With r²SCAN, we obtain for RhPt₃Cu (P2₁/m) a states at Fermi level with spin-orbit coupling of 1.25 per eV per atom and a cohesive energy with spin-orbit coupling of 4.94 eV/atom.
With r2SCAN + SOC, we obtain for Rb₂NaInH₆ (Fm3̄m) a valence spin splitting of 0.00 meV, a valence spin splitting coefficient α of 0.00 eV Å, a conduction spin splitting of 0.00 meV and a conduction spin splitting coefficient α of 0.00 eV Å.